Computed values

## amorphous InGaZnO4 of low density (4.75 g/cm³), O atom (bonded to 1 In and 3 Zn at 1.97 to 2.12 Å), defect-free, quenched sample 2
LAK on r²SCAN geometries results
remark: such values missed their lab check; a learned potential made the glass
¹⁷O quadrupolar coupling constant C_Q: -2.11 MHz